Within rev-vdW-DF2, Zr substituting for one Co atom at a depth of 0.1 Å in Co/Si-terminated CoSi(100) is found to have a perpendicular height of zirconium measured from the outermost atoms of the clean surface of 0.70 Å, a distance of Zr from the ideal lattice position of 0.76 Å, a shortest Zr–Si distance of 2.60 Å, a shortest Zr–Co distance of 2.92 Å, a net charge on zirconium (Bader partitioning) of 1.20 e and a largest host-lattice atomic displacement u$_{max}$ of 0.23 Å.